cubic MnTlCl3 / r²SCAN linear response / spin-wave bandwidth (linear response): 24 meV / paramagnetic Curie temperature θ_p from linear-response theory: -251 K / magnon velocity from linear response: 10.6 km s⁻¹; vs experimental value: Curie-Weiss temperature -231 K (powder, fit above 160 K)
RuLiO3 (space group R3c, rhombohedral) / r²SCAN linear response / spin-wave bandwidth (linear response): 151 meV / paramagnetic Curie temperature θ_p from linear-response theory: -757 K / magnon velocity from linear response: 47.3 km s⁻¹
Fe2Se5 (space group Cmm2, orthorhombic) / r²SCAN linear response / spin-wave bandwidth (linear response): 227 meV / paramagnetic Curie temperature θ_p from linear-response theory: -1881 K / magnon velocity from linear response: 95.5 km s⁻¹ / mean-field Néel temperature T_N from linear-response theory: 1751 K
NiAs2O6 (space group P-31m) / r²SCAN linear response / spin-wave bandwidth (linear response): 11 meV / paramagnetic Curie temperature θ_p from linear-response theory: -40 K / magnon velocity from linear response: 7.1 km s⁻¹
PdO (space group Fm-3m) / r²SCAN linear response / spin-wave bandwidth (linear response): 435 meV / paramagnetic Curie temperature θ_p from linear-response theory: -802 K / magnon velocity from linear response: 168.4 km s⁻¹
Cu2La2O5 (space group Pbam, orthorhombic) / r²SCAN linear response / spin-wave bandwidth (linear response): 397 meV / paramagnetic Curie temperature θ_p from linear-response theory: -250 K / magnon velocity from linear response: 178.8 km s⁻¹ / mean-field Néel temperature T_N from linear-response theory: 449 K
SrFe2S4 (space group I422) / r²SCAN linear response / spin-wave bandwidth (linear response): 223 meV / paramagnetic Curie temperature θ_p from linear-response theory: -2008 K / magnon velocity from linear response: 102.3 km s⁻¹
PdNi3O4 (space group Pm-3m, cubic) / r²SCAN linear response / spin-wave bandwidth (linear response): 580 meV / magnon velocity from linear response: 66.3 km s⁻¹